Computed values

Q: What does HSE06 hybrid DFT give for MgAg6Al [P-6m2] (remark: doubtful: it includes the strain energy of another functional's geometry)?
A: The E_f is -0.1 eV atom⁻¹.